{"compound": "amorphous Ga2O3", "system": "O atom (bonded to 3 Ga; 3.14 Å from the defect) at an O vacancy holding two H (charge 0; as two H on metals; the missing O was bonded to 3 Ga; nearest metals Ga at 1.8 Å, Ga at 1.8 Å, Ga at 2.5 Å, Ga at 3.1 Å and Ga at 3.5 Å)", "method": "LAK on r2SCAN geometries", "remark": "such values missed their lab check; a learned potential made the glass", "¹⁷O quadrupole coupling constant (C_Q) [MHz]": 5.85}
{"compound": "a-InGaZnO4 at a low density of 4.75 g/cm³", "system": "O atom (bonded to 1 In, 1 Ga and 1 Zn at 1.81 to 2.05 Å), defect-free, melt-quenched sample 8", "method": "r2SCAN with semicore states", "remark": "such values missed their lab check; a learned potential made the glass", "¹⁷O quadrupole coupling constant (C_Q) [MHz]": 5.99}
{"compound": "amorphous In-Ga-Zn oxide (In:Ga:Zn = 1:1:4)", "system": "O atom (bonded to 1 In and 3 Zn at 1.94 to 2.18 Å), defect-free, quenched sample 3", "method": "LAK on r2SCAN geometries", "remark": "such values missed their lab check; a learned potential made the glass", "¹⁷O quadrupole coupling constant (C_Q) [MHz]": 2.17}
{"compound": "a-In-Zn-O (cation ratio In:Zn = 1:2)", "system": "O atom (bonded to 2 In and 2 Zn; 2.77 Å from the defect) at interstitial H (charge -1; as H on metal; nearest metals In at 1.9 Å, In at 1.9 Å, In at 3.1 Å, Zn at 3.1 Å and Zn at 3.2 Å)", "method": "r2SCAN meta-GGA", "remark": "such values missed their lab check; a learned potential made the glass; usually not the lowest form at this charge", "¹⁷O quadrupole coupling constant (C_Q) [MHz]": 2.73, "electric field gradient asymmetry parameter": 0.27}
{"compound": "amorphous In-Zn oxide (In:Zn = 1:3)", "system": "O atom (bonded to 4 Zn; 3.64 Å from the defect) at interstitial H (charge -1; as a hydroxyl; nearest metals Zn at 2.2 Å, Zn at 2.4 Å, Zn at 2.4 Å, In at 2.6 Å and Zn at 2.7 Å)", "method": "LAK on r2SCAN geometries", "remark": "such values missed their lab check; a learned potential made the glass; it may ionize in a larger cell; metals trap two of the electrons, and in HSE06 such forms are almost never as stable as charge +1; includes a lasting rearrangement of the glass", "¹⁷O quadrupole coupling constant (C_Q) [MHz]": -1.68}
{"compound": "amorphous In-Ga-Zn oxide (In:Ga:Zn = 1:1:2)", "system": "O atom (bonded to 1 In and 3 Zn at 1.92 to 2.19 Å), defect-free, quenched sample 3", "method": "r2SCAN meta-GGA", "remark": "such values missed their lab check; a learned potential made the glass", "¹⁷O quadrupole coupling constant (C_Q) [MHz]": 1.22, "electric field gradient asymmetry parameter": 0.64}
{"compound": "amorphous In2O3", "system": "O atom (bonded to 3 In; 2.52 Å from the defect) at interstitial H (charge -1; as H on metal; nearest metals In at 1.9 Å, In at 2.0 Å, In at 2.8 Å, In at 2.8 Å and In at 3.1 Å)", "method": "HSE06 on r2SCAN geometries", "remark": "such values missed their lab check; a learned potential made the glass; usually not the lowest form at this charge; includes a lasting rearrangement of the glass", "¹⁷O quadrupole coupling constant (C_Q) [MHz]": 4.26}
{"compound": "a-In-Zn-O (cation ratio In:Zn = 1:1)", "system": "O atom (bonded to 2 In and 2 Zn at 1.91 to 2.12 Å), defect-free, melt-quenched sample 1", "method": "HSE06 on r2SCAN geometries", "remark": "such values missed their lab check; a learned potential made the glass", "¹⁷O quadrupole coupling constant (C_Q) [MHz]": -1.62}
{"compound": "amorphous In-Ga-Zn oxide (In:Ga:Zn = 3:2:1)", "system": "O atom (bonded to 2 In, 1 Ga and 1 Zn; 2.60 Å from the defect) at an O vacancy (charge +2; the missing O was bonded to 2 In and 2 Ga; nearest metals In at 2.2 Å, Ga at 2.2 Å, Ga at 2.3 Å, In at 2.4 Å and In at 3.0 Å)", "method": "HSE06 on r2SCAN geometries", "remark": "such values missed their lab check; a learned potential made the glass; includes a lasting rearrangement of the glass", "¹⁷O quadrupole coupling constant (C_Q) [MHz]": -2.21}
{"compound": "a-In-Ga-O (cation ratio In:Ga = 3:1)", "system": "O atom (bonded to 3 In and 1 Ga at 1.95 to 2.51 Å), defect-free, melt-quenched sample 4", "method": "r2SCAN with semicore states", "remark": "such values missed their lab check; a learned potential made the glass", "¹⁷O quadrupole coupling constant (C_Q) [MHz]": 3.76}
{"compound": "amorphous In-Ga-Zn oxide (In:Ga:Zn = 4:2:3)", "system": "O atom (bonded to 2 In, 1 Ga and 1 Zn; 3.23 Å from the defect) at interstitial H (charge +1; as a hydroxyl; nearest metals Zn at 2.3 Å, In at 2.6 Å, In at 2.6 Å, Zn at 2.6 Å and In at 3.0 Å)", "method": "LAK on r2SCAN geometries", "remark": "such values missed their lab check; a learned potential made the glass; the structure isn't a minimum in HSE06; includes a lasting rearrangement of the glass", "¹⁷O quadrupole coupling constant (C_Q) [MHz]": -3.51}
{"compound": "a-In-Zn-O (cation ratio In:Zn = 2:1)", "system": "O atom (bonded to 3 In and 1 Zn; 2.88 Å from the defect) at an O vacancy holding one H (charge +1; as H on metal; the missing O was bonded to 3 In; nearest metals In at 2.0 Å, In at 2.1 Å, In at 2.8 Å, In at 3.3 Å and In at 3.7 Å)", "method": "r2SCAN meta-GGA", "remark": "such values missed their lab check; a learned potential made the glass", "¹⁷O quadrupole coupling constant (C_Q) [MHz]": -1.87, "electric field gradient asymmetry parameter": 0.51}